An O atom (bonded to 1 In, 1 Ga and 2 Zn; 3.80 Å from the defect) at interstitial H (charge +1; as a hydroxyl; nearest metals Zn at 2.3 Å, Ga at 2.4 Å, Ga at 2.7 Å, Zn at 2.9 Å and Zn at 3.1 Å) in amorphous oxide with a metal composition of In:Ga:Zn = 1:1:2 was studied in LAK on r2SCAN geometries (remark: such values missed their lab check; a learned potential made the glass; includes a lasting rearrangement of the glass), where its oxygen-17 quadrupolar coupling C_Q equals -2.14 MHz. An O atom (bonded to 2 In and 2 Ga; 3.11 Å from the defect) at interstitial H (charge -1; as a hydroxyl; nearest metals Ga at 2.5 Å, Ga at 2.6 Å, Ga at 2.6 Å, Ga at 2.6 Å and In at 2.6 Å) in amorphous oxide with a metal composition of In:Ga:Zn = 1:2:1 was studied in LAK on r2SCAN geometries (remark: such values missed their lab check; a learned potential made the glass; metals trap two of the electrons, and in HSE06 such forms are almost never as stable as charge +1), where its oxygen-17 quadrupolar coupling C_Q equals 1.66 MHz. An O atom (bonded to 2 Ga and 1 Zn; 3.60 Å from the defect) at interstitial H (charge -1; as a hydroxyl; nearest metals Ga at 2.5 Å, Ga at 2.6 Å, Zn at 2.6 Å, Ga at 2.8 Å and Zn at 2.9 Å) in amorphous InGaZnO4 (cooled at 270 K/ps) was studied in HSE06 on r2SCAN geometries (remark: such values missed their lab check; a learned potential made the glass; it may ionize in a larger cell; metals trap two of the electrons, and in HSE06 such forms are almost never as stable as charge +1; the sign means little, as η is near 1), where its oxygen-17 quadrupolar coupling C_Q equals 4.01 MHz. An O atom (bonded to 3 In and 1 Ga; 3.03 Å from the defect) at interstitial H (charge -1; as H on metal; nearest metals In at 1.9 Å, In at 2.2 Å, In at 2.6 Å, In at 3.2 Å and In at 3.3 Å) in amorphous oxide with a metal composition of In:Ga:Zn = 10:1:1 was studied in r²SCAN (remark: such values missed their lab check; a learned potential made the glass; usually not the lowest form at this charge; the sign means little, as η is near 1), where its oxygen-17 quadrupolar coupling C_Q equals -2.35 MHz and its EFG asymmetry parameter η equals 0.98. An O atom (bonded to 2 Ga; to 1 In and 2 Ga without the defect; 2.58 Å from the defect) at an O vacancy holding one H (charge -1; as H on metal; the missing O was bonded to 1 In, 1 Ga and 1 Zn; nearest metals In at 2.2 Å, In at 2.6 Å, Ga at 3.3 Å, Zn at 3.6 Å and Ga at 3.8 Å) in amorphous oxide with a metal composition of In:Ga:Zn = 2:1:1 was studied in LAK on r2SCAN geometries (remark: such values missed their lab check; a learned potential made the glass; it may ionize in a larger cell; metals trap two of the electrons, and in HSE06 such forms are almost never as stable as charge +1; includes a lasting rearrangement of the glass), where its oxygen-17 quadrupolar coupling C_Q equals 3.95 MHz. Within r²SCAN, an O atom (of a hydroxyl; neighbours In at 2.11 Å (which has 5 O), In at 2.25 Å (6 O); H at 0.980 Å; 0.98 Å from the defect) at interstitial H (charge -1; as a hydroxyl; nearest metals In at 2.5 Å, Zn at 2.7 Å, In at 2.8 Å, In at 2.8 Å and In at 3.1 Å) in amorphous In-Ga-Zn oxide (In:Ga:Zn = 2:1:3) (remark: such values missed their lab check; a learned potential made the glass; it may ionize in a larger cell; metals trap two of the electrons, and in HSE06 such forms are almost never as stable as charge +1; includes a lasting rearrangement of the glass) is found to have an oxygen-17 quadrupolar coupling C_Q of -5.85 MHz and an EFG asymmetry parameter η of 0.55. Within LAK on r2SCAN geometries, an O atom (bonded to 2 In, 1 Ga and 1 Zn at 1.94 to 2.22 Å) in amorphous oxide with a metal composition of In:Ga:Zn = 2:2:1 (defect-free, quenched sample 8) (remark: such values missed their lab check; a learned potential made the glass) is found to have an oxygen-17 quadrupolar coupling C_Q of 1.28 MHz. An O atom (bonded to 3 Ga at 1.87 to 1.95 Å) (the 2nd highest in coupling of 3 such) in amorphous Ga2O3 (defect-free, quenched sample 1) was studied in LAK on r2SCAN geometries (remark: such values missed their lab check; a learned potential made the glass), where its oxygen-17 quadrupolar coupling C_Q equals 5.90 MHz. An O atom (bonded to 3 In and 2 Zn; 2.60 Å from the defect) at an O vacancy holding two H (charge 0; as two H on metals; the missing O was bonded to 1 In and 3 Zn; nearest metals Zn at 2.1 Å, Zn at 2.1 Å, Zn at 2.3 Å, In at 2.3 Å and Zn at 3.2 Å) in indium zinc oxide (amorphous, 1 In per 3 Zn) was studied in HSE06 on r2SCAN geometries (remark: such values missed their lab check; a learned potential made the glass), where its oxygen-17 quadrupolar coupling C_Q equals -1.59 MHz. An O atom (bonded to 1 In, 1 Ga and 2 Zn at 1.93 to 2.22 Å) in amorphous oxide with a metal composition of In:Ga:Zn = 1:1:4 (defect-free, quenched sample 3) was studied in HSE06 on r2SCAN geometries (remark: such values missed their lab check; a learned potential made the glass), where its oxygen-17 quadrupolar coupling C_Q equals -3.15 MHz. Within HSE06 on r2SCAN geometries, an O atom (bonded to 4 In; 3.12 Å from the defect) at interstitial H (charge -1; as a hydroxyl; nearest metals In at 2.5 Å, Zn at 2.6 Å, In at 2.7 Å, In at 2.9 Å and In at 2.9 Å) in indium zinc oxide (amorphous, 2 In per 1 Zn) (remark: such values missed their lab check; a learned potential made the glass; it may ionize in a larger cell; metals trap two of the electrons, and in HSE06 such forms are almost never as stable as charge +1; includes a lasting rearrangement of the glass) is found to have an oxygen-17 quadrupolar coupling C_Q of 2.54 MHz. An O atom (bonded to 3 In and 1 Ga; 3.43 Å from the defect) at interstitial H (charge +1; as a hydroxyl; nearest metals In at 2.6 Å, In at 2.6 Å, In at 2.9 Å, In at 3.2 Å and Ga at 3.4 Å) in amorphous In-Ga oxide (In:Ga = 2:1) was studied in LAK on r2SCAN geometries (remark: such values missed their lab check; a learned potential made the glass), where its oxygen-17 quadrupolar coupling C_Q equals -2.28 MHz. An O atom (bonded to 2 In and 2 Zn; 2.95 Å from the defect) at an O vacancy holding one H (charge +1; as H on metal; the missing O was bonded to 2 In and 1 Zn; nearest metals Zn at 1.9 Å, In at 1.9 Å, In at 2.1 Å, Zn at 3.4 Å and Zn at 3.5 Å) in indium zinc oxide (amorphous, 1 In per 1 Zn) was studied in HSE06 on r2SCAN geometries (remark: such values missed their lab check; a learned potential made the glass), where its oxygen-17 quadrupolar coupling C_Q equals 1.59 MHz. Within r²SCAN, an O atom (bonded to 3 In and 1 Zn; 2.69 Å from the defect) at an O vacancy (charge +2; the missing O was bonded to 3 In and 1 Ga; nearest metals Ga at 2.1 Å, In at 2.5 Å, In at 2.5 Å, In at 2.7 Å and In at 3.3 Å) in amorphous oxide with a metal composition of In:Ga:Zn = 3:1:1 (remark: such values missed their lab check; a learned potential made the glass) is found to have an oxygen-17 quadrupolar coupling C_Q of -3.42 MHz and an EFG asymmetry parameter η of 0.74. Within LAK on r2SCAN geometries, an O atom (bonded to 4 Zn; 2.97 Å from the defect) at an O vacancy holding one H (charge -1; as H on metal; the missing O was bonded to 4 Zn; nearest metals Zn at 1.8 Å, Zn at 1.9 Å, Zn at 2.4 Å, Zn at 2.6 Å and Zn at 3.2 Å) in indium zinc oxide (amorphous, 1 In per 5 Zn) (remark: such values missed their lab check; a learned potential made the glass; it may ionize in a larger cell; metals trap two of the electrons, and in HSE06 such forms are almost never as stable as charge +1; the sign means little, as η is near 1) is found to have an oxygen-17 quadrupolar coupling C_Q of 2.09 MHz. Within r²SCAN, an O atom (bonded to 4 In; to 3 In without the defect; 3.51 Å from the defect) at interstitial H (charge -1; as a hydroxyl; nearest metals In at 2.7 Å, In at 2.9 Å, In at 2.9 Å, In at 3.0 Å and In at 3.2 Å) in amorphous form of In2O3 (remark: such values missed their lab check; a learned potential made the glass; the structure isn't a minimum in HSE06; it may ionize in a larger cell; metals trap two of the electrons, and in HSE06 such forms are almost never as stable as charge +1; includes a lasting rearrangement of the glass) is found to have an oxygen-17 quadrupolar coupling C_Q of -3.12 MHz and an EFG asymmetry parameter η of 0.60. Within r²SCAN, an O atom (bonded to 1 Ga and 2 Zn; 3.40 Å from the defect) at interstitial H (charge -1; as a hydroxyl; nearest metals Zn at 2.4 Å, Zn at 2.4 Å, Zn at 2.6 Å, Zn at 2.6 Å and Zn at 2.7 Å) in amorphous Ga-Zn oxide (Ga:Zn = 1:5) (remark: such values missed their lab check; a learned potential made the glass; metals trap two of the electrons, and in HSE06 such forms are almost never as stable as charge +1; includes a lasting rearrangement of the glass) is found to have an oxygen-17 quadrupolar coupling C_Q of -4.72 MHz and an EFG asymmetry parameter η of 0.87. Within LAK on r2SCAN geometries, an O atom (bonded to 2 Ga and 1 Zn at 1.84 to 2.07 Å) in amorphous Ga-Zn oxide (Ga:Zn = 5:1) (defect-free, quenched sample 2) (remark: such values missed their lab check; a learned potential made the glass) is found to have an oxygen-17 quadrupolar coupling C_Q of 5.03 MHz. An O atom (bonded to 4 In; 3.62 Å from the defect) at an O vacancy (charge +2; the missing O was bonded to 2 In and 2 Zn; nearest metals Zn at 1.8 Å, In at 2.3 Å, Zn at 2.9 Å, In at 2.9 Å and Zn at 3.2 Å) in amorphous oxide with a metal composition of In:Ga:Zn = 2:1:2 was studied in r²SCAN (remark: such values missed their lab check; a learned potential made the glass), where its oxygen-17 quadrupolar coupling C_Q equals -2.24 MHz and its EFG asymmetry parameter η equals 0.75. An O atom (bonded to 3 In; 2.88 Å from the defect) at an O vacancy (charge 0; the missing O was bonded to 3 In; nearest metals In at 1.7 Å, In at 2.0 Å, In at 2.1 Å, In at 3.7 Å and In at 3.7 Å) in indium gallium oxide (amorphous, 3 In per 1 Ga) was studied in r²SCAN (remark: such values missed their lab check; a learned potential made the glass; the structure isn't a minimum in HSE06; it may ionize in a larger cell), where its oxygen-17 quadrupolar coupling C_Q equals 6.18 MHz and its EFG asymmetry parameter η equals 0.14. An O atom (bonded to 3 In and 1 Zn at 1.96 to 2.31 Å) in amorphous oxide with a metal composition of In:Ga:Zn = 3:1:2 (defect-free, quenched sample 6) was studied in r2SCAN with semicore states (remark: such values missed their lab check; a learned potential made the glass), where its oxygen-17 quadrupolar coupling C_Q equals 2.43 MHz. Within LAK on r2SCAN geometries, an O atom (bonded to 1 In and 2 Ga at 1.83 to 2.13 Å) in indium gallium oxide (amorphous, 1 In per 2 Ga) (defect-free, quenched sample 2) (remark: such values missed their lab check; a learned potential made the glass) is found to have an oxygen-17 quadrupolar coupling C_Q of 4.33 MHz. Within r²SCAN, an O atom (bonded to 2 In and 2 Zn at 1.90 to 2.35 Å) in amorphous oxide with a metal composition of In:Ga:Zn = 4:2:3 (defect-free, quenched sample 5) (remark: such values missed their lab check; a learned potential made the glass) is found to have an oxygen-17 quadrupolar coupling C_Q of 1.11 MHz and an EFG asymmetry parameter η of 0.58. Within r²SCAN, an O atom (bonded to 4 Zn; 2.89 Å from the defect) at interstitial H (charge -1; as a hydroxyl; nearest metals Ga at 2.4 Å, Ga at 2.5 Å, Zn at 2.6 Å, Zn at 2.7 Å and In at 2.8 Å) in amorphous oxide with a metal composition of In:Ga:Zn = 1:3:2 (remark: such values missed their lab check; a learned potential made the glass; metals trap two of the electrons, and in HSE06 such forms are almost never as stable as charge +1) is found to have an oxygen-17 quadrupolar coupling C_Q of -2.15 MHz and an EFG asymmetry parameter η of 0.71. Within r²SCAN, an O atom (bonded to 2 In and 1 Zn; to 2 In and 2 Zn without the defect; 1.55 Å from the defect) at interstitial H (charge -1; as a hydroxyl; nearest metals Zn at 2.3 Å, Zn at 2.4 Å, Zn at 2.5 Å, In at 2.8 Å and Zn at 3.0 Å) in indium zinc oxide (amorphous, 1 In per 2 Zn) (remark: such values missed their lab check; a learned potential made the glass; metals trap two of the electrons, and in HSE06 such forms are almost never as stable as charge +1) is found to have an oxygen-17 quadrupolar coupling C_Q of -3.86 MHz and an EFG asymmetry parameter η of 0.62. An O atom (bonded to 1 Ga and 3 Zn; 3.69 Å from the defect) at interstitial H (charge -1; as a hydroxyl; nearest metals Ga at 2.3 Å, Zn at 2.4 Å, Zn at 2.7 Å, Zn at 2.8 Å and In at 3.0 Å) in amorphous oxide with a metal composition of In:Ga:Zn = 1:3:6 was studied in LAK on r2SCAN geometries (remark: such values missed their lab check; a learned potential made the glass; metals trap two of the electrons, and in HSE06 such forms are almost never as stable as charge +1), where its oxygen-17 quadrupolar coupling C_Q equals -1.46 MHz. Within HSE06 on r2SCAN geometries, an O atom (bonded to 1 In and 2 Ga at 1.84 to 2.21 Å) in indium gallium oxide (amorphous, 1 In per 5 Ga) (defect-free, quenched sample 2) (remark: such values missed their lab check; a learned potential made the glass) is found to have an oxygen-17 quadrupolar coupling C_Q of 5.69 MHz. An O atom (bonded to 1 In, 1 Ga and 2 Zn; 2.84 Å from the defect) at an O vacancy (charge +2; the missing O was bonded to 1 In and 2 Ga; nearest metals In at 2.2 Å, Ga at 2.2 Å, Ga at 2.3 Å, In at 3.4 Å and Zn at 3.4 Å) in amorphous oxide with a metal composition of In:Ga:Zn = 2:3:1 was studied in HSE06 on r2SCAN geometries (remark: such values missed their lab check; a learned potential made the glass), where its oxygen-17 quadrupolar coupling C_Q equals -1.82 MHz. An O atom (bonded to 3 In; 1.67 Å from the defect) at interstitial H (charge -1; as a hydroxyl; nearest metals In at 2.4 Å, In at 2.6 Å, In at 2.6 Å, In at 2.9 Å and In at 3.0 Å) in indium zinc oxide (amorphous, 5 In per 1 Zn) was studied in LAK on r2SCAN geometries (remark: such values missed their lab check; a learned potential made the glass; it may ionize in a larger cell; metals trap two of the electrons, and in HSE06 such forms are almost never as stable as charge +1; includes a lasting rearrangement of the glass), where its oxygen-17 quadrupolar coupling C_Q equals -2.12 MHz. An O atom (bonded to 2 Ga and 1 Zn; 3.00 Å from the defect) at interstitial H (charge -1; as a hydroxyl; nearest metals Ga at 2.5 Å, Ga at 2.5 Å, Zn at 2.6 Å, Zn at 2.7 Å and Ga at 3.1 Å) in gallium zinc oxide (amorphous, 2 Ga per 1 Zn) was studied in r²SCAN (remark: such values missed their lab check; a learned potential made the glass; metals trap two of the electrons, and in HSE06 such forms are almost never as stable as charge +1; includes a lasting rearrangement of the glass), where its oxygen-17 quadrupolar coupling C_Q equals 4.93 MHz and its EFG asymmetry parameter η equals 0.54. Within HSE06 on r2SCAN geometries, an O atom (bonded to 1 In and 2 Ga; 2.55 Å from the defect) at interstitial H (charge -1; as H on metal; nearest metals Ga at 1.7 Å, In at 2.0 Å, Ga at 2.7 Å, In at 3.3 Å and In at 3.3 Å) in indium gallium oxide (amorphous, 1 In per 1 Ga) (remark: such values missed their lab check; a learned potential made the glass; usually not the lowest form at this charge) is found to have an oxygen-17 quadrupolar coupling C_Q of 6.74 MHz.